Calculated properties

Calculations on neutral V_Si (next to 4 Co) in Co₂NiSi₆ (space group I4/mmm, No. 139) (45-atom cell, from the pure elements) with PBE+rVV10L (remark: doubtful: it includes the strain energy of another functional's geometry) yield a formation energy E_f of 2.45 eV.

With GGA-PBEsol, we obtain for neutral Te_Se in a sheet of Sb₂SeTe₂ (35-atom cell, from the pure elements) a formation energy E_f of 0.20 eV.

With SevenNet-l3i5 (machine-learned potential), we obtain for a neutral F interstitial in SiGe (space group Pmma) (under +3% of biaxial strain in the (010) plane ({110} on the underlying cubic axes), 32-atom cell, Si-rich) a formation energy E_f of -1.37 eV.

Calculations on neutral Cᵢ in N₃TiZr₂ (space group P2/m, No. 10) (24-atom cell, from the pure elements) with r²SCAN yield a formation energy E_f of 3.42 eV.

Calculations on a neutral Zr vacancy in ZrTi2N3 (space group P-3m1) (24-atom cell, from the pure elements) with GGA-PBE (remark: doubtful: it includes the strain energy of another functional's geometry) yield a formation energy E_f of 2.40 eV.

With GGA-PBEsol, we obtain for neutral V_Au in L12-ordered AgAu₃ (32-atom cell, Ag-rich) a formation energy E_f of 0.71 eV.

With WC, we obtain for a neutral Zn vacancy in Mg2CdZnTe4 (space group P3m1) (32-atom cell, from the pure elements) (remark: doubtful: it includes the strain energy of another functional's geometry) a formation energy E_f of 2.20 eV.

With r2SCAN+rVV10, we obtain for neutral V_Mo in Mo₂Si₆W (space group C222, No. 21) (36-atom cell, from the pure elements) (remark: doubtful: it includes the strain energy of another functional's geometry) a formation energy E_f of 3.19 eV.

Calculations on neutral V_Ag in AgBiK₂ (space group Cmcm, No. 63) (32-atom cell, from the pure elements) with PBE+D3(BJ) (remark: doubtful: it includes the strain energy of another functional's geometry) yield a formation energy E_f of 0.68 eV.

Calculations on neutral Te_S in Cd₂STe (space group R3m, No. 160) (28-atom cell, from the pure elements) with PET-OMat-S (machine-learned potential) yield a formation energy E_f of 0.22 eV.

Calculations on neutral Ag_Na in AgNaSe (space group P4/nmm, No. 129) (24-atom cell, from the pure elements) with PET-MAD-S 1.6 (machine-learned potential) yield a formation energy E_f of 2.02 eV.

With MACE-MPA-0 (machine-learned potential), we obtain for a neutral Mg-on-Zn antisite (site 4 of 4) in MgCdZn4O6 (space group P3m1) (36-atom cell, from the pure elements) a formation energy E_f of -2.40 eV.

Calculations on neutral V_N in C₂NTaZr₂ (space group I4/mmm, No. 139) (30-atom cell, from the pure elements) with MS2 (remark: doubtful: it includes the strain energy of another functional's geometry) yield a formation energy E_f of 2.16 eV.

Calculations on neutral V_Ge (site 3 of 7) in Ge₇Pb (space group P3m1, No. 156) (32-atom cell, Pb-rich) with GGA-PBE (remark: doubtful: it includes the strain energy of another functional's geometry) yield a formation energy E_f of -0.52 eV.

With r2SCAN+rVV10, we obtain for neutral V_Ta in FTa₂ (space group Fmmm, No. 69) (36-atom cell, Ta-rich) (remark: doubtful: it includes the strain energy of another functional's geometry) a formation energy E_f of 1.52 eV.

With GGA-PBE, we obtain for neutral V_Si (site 4 of 5) in GeN₈Si₅ (space group Pm, No. 6) (28-atom cell, from the pure elements) a formation energy E_f of 11.14 eV.